{"compound": "RbCaIrH6", "space_group": "F-43m, No. 216", "method": "DFT (PBEsol)", "theoretical E_g [eV]": 2.97}
{"compound": "Ba3MgO", "space_group": "Pm-3m, No. 221", "system": "+2% biaxial strain in the (001) plane", "method": "DFT (LDA)", "remark": "without LO-TO splitting", "highest optical phonon frequency at Γ [1/cm]": 201}